Computed values

Calculations on thermal (plasma-free) ALD of Mo on Mo(110), MoO₂Cl₂ + HCOOH chemistry (doses: 10 Pa for 2 s then 100 Pa for 10 s, with 5 s purges) with a mean-field microkinetic model on r2SCAN+rVV10//rev-vdW-DF2 (worse than guessing on published processes) (remark: this model missed its lab check; saturation is unsure, as dense layers rebuild the surface; no growth of Mo, with solid C favoured; that may be false, as this functional puts deposition too far uphill) yield a net Mo growth per cycle (200 °C) of 0.00 atoms/nm². With a mean-field microkinetic model on rev-vdW-DF2 (worse than guessing on published processes), we obtain for the three-pulse thermal ALD process for Mo₃Si with Mo(CO)₆ first, SiCl₄ second and H₂ third on Si-terminated Mo₃Si(110) (doses: 10 Pa for 2 s then 100 Pa for 10 s then 100 Pa for 10 s, with 5 s purges) (remark: this model missed its lab check; growth from the precursor alone may be false; the model has no sink for the precursor's carbon, so any that stays limits growth; no growth of Mo3Si; that may be false, as this functional puts deposition too far uphill; not yet steady) a net Mo growth per cycle (100 °C) of 0.00 atoms/nm² and a net Si growth per cycle (100 °C) of 0.00 atoms/nm². Calculations on thermal ALD of MoSi2 on Si-terminated tetragonal MoSi2(112) from MoI4, then Si2H6 (doses: 10 Pa for 2 s then 100 Pa for 10 s, with 5 s purges) with a mean-field microkinetic model on rev-vdW-DF2 (worse than guessing on published processes) (remark: this model missed its lab check; growth from the precursor alone may be false; some by-products' volatility is assumed; saturation is unsure, as dense layers rebuild the surface; no growth of MoSi2, with solid MoI2 favoured; that may be false, as this functional puts deposition too far uphill; not yet steady) yield a net Mo growth per cycle (100 °C) of 0.013 atoms/nm² and a net Si growth per cycle (100 °C) of -0.0062 atoms/nm².